Simulation summary

Formula; System; Functional; Remark; Nuclear quadrupole coupling constant C_Q of ¹⁷O [MHz]
amorphous InGaZnO4 generated with a cooling rate of 3 K/ps; "O atom (bonded to 3 In and 1 Ga; 3.35 Å from the defect) at an O vacancy (charge +2; the missing O was bonded to 3 In; nearest metals In at 2.3 Å, In at 2.6 Å, In at 2.7 Å, Ga at 2.8 Å and Ga at 3.1 Å)"; LAK on r2SCAN geometries; "such values missed their lab check; a learned potential made the glass"; 3.84